DFT results

amorphous In-Zn oxide (In:Zn = 1:5), O atom (bonded to 1 In and 3 Zn; 3.16 Å from the defect) at interstitial H (charge +1; as a hydroxyl; nearest metals Zn at 2.5 Å, Zn at 2.5 Å, Zn at 2.5 Å, Zn at 2.6 Å and Zn at 2.7 Å) | r²SCAN (remark: not checked against measurements; a learned potential made the glass; without the cell's charged background, about 0.2 eV higher per unit of positive charge; with the core hole its sign may differ) | initial-state O 1s binding energy relative to the average for oxygen in the defect-free film 0.24 eV | initial-state O 1s core-level shift (CLS) from the same atom's binding energy in the pristine structure 0.10 eV
LaPdCd (space group P-62m, #189), r2SCAN structure | r2SCAN + Boltzmann transport with a constant relaxation time (remark: this method missed its lab check on Hall coefficients for a constant mean free path) | ordinary Hall coefficient for B ∥ a and ωcτ ≪ 1 at 295 K (RH < 0 for electrons) -3.83 ×10⁻¹⁰ m³/C | normal Hall coefficient at 295 K in a weak magnetic field parallel to c (negative for n-type conduction) -1.68 ×10⁻¹⁰ m³/C | 295 K ordinary Hall coeff. (low field, avg. over directions, − for electrons, + for holes) -3.11 ×10⁻¹⁰ m³/C